Simulation summary

With r2SCAN+rVV10, we obtain for TaNi₂TeSe (Pnma) a magnetic moment of 0.00 μ_B/atom.
Calculations on Sr₄SnO₆ (Cmce) with r2SCAN meta-GGA yield an E_f of -2.72 eV atom⁻¹.
With r2SCAN+rVV10, we obtain for Hf₄Bi₃Te (Pmmn) a magnetic moment of 0.00 μ_B/atom.
Calculations on potassium hexacyanoplatinate(IV) (P-31m) with r2SCAN+rVV10 yield a calculated density of 2.29 g/cm^3, an energy above the lowest-energy combination of other phases of 231 meV per atom and an atomization energy per atom of 5.53 eV atom⁻¹.
Calculations on antisite boron on the nitrogen sublattice (B_N) in zinc-blende boron nitride with r2SCAN, against HSE06's band edges yield a donor ionization energy of 4.20 eV, a defect PL peak position of 1.06 eV and a classical barrier for nonradiative carrier capture of 0.42 eV.
With r2SCAN+rVV10, we obtain for Pb₅Bi₂Te₈ (P-3m1) a calculated density of 7.96 g/cm^3, an energy above the lowest-energy combination of other phases of 4 meV per atom and an atomization energy per atom of 3.12 eV atom⁻¹.
With r2SCAN+rVV10, we obtain for copper zinc silicon selenide (Pmn2₁) an elastic shear modulus of 31 GPa and an E of 82 GPa.
Calculations on the (1 1 6) CePt₂In₆Sn surface (I4/mmm) with RPBE yield a surface energy of 0.62 J/m².
With the study of a defect (r2SCAN, against HSE06's band edges), we obtain for interstitial Zn in skutterudite CoAs3 (Im-3) a formation energy of the defect with the Fermi level at mid-gap, under growth conditions that favour it of 1.20 eV and an interstitial E_f at E_F = E_g/2 (elemental chemical potential) of 1.04 eV.
With HSE06, as a correction to r2SCAN+rVV10, we obtain for the (1 1 0) zinc-blende aluminum arsenide surface a HSE06 ionization potential of 5.78 eV and an electron affinity (EA) from the HSE06 hybrid functional of 3.70 eV. Experiment gives AlAs (F-43m) an ionisation energy of 6 eV and an electron affinity of 3.5 eV (approximate value).
Calculations on Ga₄GeSb₂Te (I-4) with G0W0@r2SCAN (with r2SCAN's spin-orbit coupling added) yield a computed lowest direct G₀W₀ quasiparticle gap including SOC of 0.80 eV and a computed G₀W₀+SOC gap difference E_g(direct) − E_g(fundamental) of 0.00 eV.
With r2SCAN+rVV10, we obtain for the (10-11) Cd₅Se₄S surface (P3m1) (remark: perhaps lowered by a distortion) a surface energy of 0.52 J/m².
Calculations on Sc₄GeS₂ (Cmcm) with r2SCAN meta-GGA yield a Wulff shape elongation of 1.1, an equilibrium morphology flatness of 1.03, a dominant facet family's share of the equilibrium crystal shape (ECS) area of 49 %, a ⟨γ⟩_Wulff of 1.02 J/m², an energy of formation of a 5 nm nanocrystal of -1.373 eV atom⁻¹ and an equilibrium crystal shape (ECS) sphericity Ψ of 0.91.
With HSE06 hybrid DFT, we obtain for CaGaP (Pnma) a computed E_g of 0.00 eV.
Calculations on the (121) surface of MgCd4Te5 (I-4) with r2SCAN meta-GGA yield a surface energy of 0.41 J/m².
Calculations on lanthanum orthoantimonate (P2₁/c) with HSE06 hybrid DFT yield a computed E_g of 4.97 eV.
Calculations on the (230) surface of ZnAl2GeN4 (Pmn21) with r2SCAN meta-GGA yield a surface energy of 2.12 J/m².
With r2SCAN with independent particles and HSE06's gap, where absorption reaches 1 per μm, we obtain for Gd₁₁Al₂₀SbO₄₈ (F222) (gap: HSE06, wavelength: 589, thickness: 500) (remark: by direct transitions alone, 0.24 eV above the indirect gap) a threshold energy hν for an absorption coefficient of 1 per micron of 4.69 eV.
With HSE06+D3, we obtain for RbErHgTe3 (Cmcm) a V/N of 32.4 Å3/atom.
Calculations on cadmium diarsenide (I4₁22) with HSE06 with spin-orbit coupling where it matters, at 300 K yield a hole density-of-states effective mass (HSE06) of 0.65 m_e.
With r2SCAN meta-GGA, we obtain for NaTl3Se4 (P4/mcc) a computed E_g of 1.10 eV.
Calculations on Pr₄C₂Br₅ (C2/m) with r2SCAN+rVV10 yield a Wulff shape elongation of 1.93, an equilibrium morphology flatness of 1.267, a dominant facet family's share of the equilibrium crystal shape (ECS) area of 41 %, a ⟨γ⟩_Wulff of 0.38 J/m², an energy of formation of a 5 nm nanocrystal of -1.503 eV atom⁻¹ and an equilibrium crystal shape (ECS) sphericity Ψ of 0.82.
With r2SCAN+rVV10, we obtain for B₂C₁₈O₄F₁₂ (P2₁/c) an E_f of -1.10 eV atom⁻¹.
With r2SCAN meta-GGA, we obtain for Cu2Ga2Te3Se (C2) an E_f of -0.39 eV atom⁻¹.
Calculations on the (1 1 0) La₃MgO surface (Pm-3m) with r2SCAN+rVV10 yield a WF of 2.80 eV.
With r2SCAN meta-GGA, we obtain for Y₃NiTe (C2/m) an E_f of -0.77 eV atom⁻¹.
Calculations on TiSn₃O₈ (Immm) with HSE06 hybrid DFT yield a computed smallest direct band-gap energy E_g,dir of 3.83 eV, a computed fundamental gap including spin–orbit effects of 3.83 eV, a calculated density of 6.35 g/cm^3 and an energy above the lowest-energy combination of other phases of 32 meV per atom.
With r2SCAN meta-GGA, we obtain for HfMo2Al4 (I4/mmm) a magnetic moment of 0.00 μ_B/atom.
With r2SCAN meta-GGA, we obtain for the neutral tantalum vacancy (V_Ta) in cubic potassium tantalum oxide a total magnetic moment difference (cell with one vacancy minus perfect cell) of 1 μ_B.
Calculations on SrPdZn (Pnma) (no spin) with r2SCAN meta-GGA yield a computed E_g of 0.00 eV.
Calculations on Ba₃SeO₆ (C2/m) with HSE06 hybrid DFT yield an E_f of -2.06 eV atom⁻¹.
With r2SCAN meta-GGA, we obtain for ZnIn₂SnP₄ (I-42m) a K_0 of 71 GPa.